Calculations on gaseous Pt(CO)2(NCMe) (name: (acetonitrile)dicarbonylplatinum) with ωB97M-V//ωB97X-D3(BJ) yield a change in the cation's energy on relaxing from the neutral's geometry (the cation is rearranged) of -1.73 eV and a change in the anion's energy on relaxing from the neutral's geometry (the anion is in loosely held pieces) of -0.75 eV.
With r2SCAN+rVV10 on r2SCAN geometries, we obtain for an extra Ti atom in silicon-rich hydrogenated amorphous silicon nitride (SiN:H) with 13% H (Fermi level at mid-gap) (remark: not checked against measurements; the glass is a bond-switching model; no lower charge was tried) a most stable charge state of 0.00 e.
Calculations on the elementary step HfI4* → HfI3* + I* on the Si-terminated (210) surface of HfSi (cell with b < c < a) with r2SCAN+rVV10//rev-vdW-DF2 (remark: this method puts whole depositions too far uphill) yield a reaction energy (each species adsorbed separately) of 0.03 eV.
With PBEsol + Kubo-Greenwood, we obtain for randomly distributed substitutional Ti on Ni sites in NiSi [Pnma] (concentration 24% on the nickel sublattice, 12.0 per 100 sites overall, frozen ions, orientationally averaged) (remark: the lattice partly rebuilt itself on relaxing; a cell changed shape, which a film might not allow) a residual resistivity of 190 μΩ cm and a residual resistivity per defect concentration of 16 μΩ cm per % of sites.
Calculations on an O atom (bonded to 1 In and 2 Ga at 1.85 to 2.14 Å) in amorphous InGaZnO_x (In/Ga/Zn molar ratio 2/3/1) (quenched structure 7, no defects) with r2SCAN (remark: such values missed their lab check; a learned potential made the glass) yield a quadrupole coupling C_Q of ¹⁷O of 5.46 MHz and a field-gradient asymmetry η of 0.32.
Calculations on an N atom (in C4H13N2Si; bonded to H, C and Si; donating an H bond to N) of the adsorbed product of the step N-SiH2(NHtBu)* + NH2 → N-SiH(NH2)(NHtBu)* + H (earlier: SiH2(NHtBu)2 binds at N-H and loses NHtBu as tBuNH2) on β-Si3N4(0001) (6.0 NH2/nm², 6.0 NH/nm²) (at a coverage of 0.67/nm²) with HSE06 ΔSCF on r2SCAN+rVV10 geometries (remark: its lab check passed, but had no case like this; the product may have lower forms) yield a core-level N 1s binding energy (from the vacuum level of the adsorbate-free surface, calibrated to one measured line) of 401.99 eV and a core-level N 1s binding-energy shift (relative to the substrate's own line) of 1.55 eV.
With RPBE on r2SCAN geometries, we obtain for Hf on Ir's site in IrO2 [P42/mnm] (remark: not checked against measurements) a solution energy (against bulk Hf and bulk Ir) of -7.06 eV.
Calculations on the reaction OH* + tBuOH → OtBu* + H2O (surface group's replacement) on hydroxylated rutile SnO2(110) (4.7 terminal OH nm⁻², 4.7 bridging OH nm⁻²) (slab model with a 1.29 nm² lateral cell) with HSE06-D3(BJ)//r2SCAN+rVV10 (remark: not checked against measurements; sensitive to the slab's thickness) yield a reaction energy (from the separated reactants to the separated products) of 0.04 eV.